- W2Ir3Co3 in Pm: PBEsol E_form -0.24 eV atom⁻¹
- Ti4GeSSe9 in Cm: rev-vdW-DF2 E_form -0.97 eV atom⁻¹
- FeBi3O7 in C2221: PBEsol (remark: not the ground state) E_form -1.19 eV atom⁻¹
- Sc5RhAu4 in P4/mmm: PBEsol E_form -0.85 eV atom⁻¹
- SnGeO4 in I-4: PBEsol E_form -1.49 eV atom⁻¹
- Mo4Ni in Fmmm: SevenNet-0 (machine-learned potential) E_form -0.03 eV atom⁻¹
- ordered Ga1.5Al0.5O3 in Cmc21: MACE-MPA-0 (machine-learned potential) E_form -2.21 eV atom⁻¹
- Ni3Pt5Si4 in I-42m, I-42m order with 42% unlike pairs: PET-OMat-S (machine-learned potential) E_form -0.59 eV atom⁻¹
- Ta5CuAl4 in P4/mmm: LDA (remark: doubtful: it includes the strain energy of another functional's geometry) E_form -0.15 eV atom⁻¹
- PbSi5C3Ge3 in P3m1: PBEsol E_form 0.24 eV atom⁻¹
- ScAuTe2 in R-3m: PBEsol E_form -0.55 eV atom⁻¹
- Ba2Sc2P2O in I4/mmm: HSE06 (remark: doubtful: it includes the strain energy of another functional's geometry) E_form -1.83 eV atom⁻¹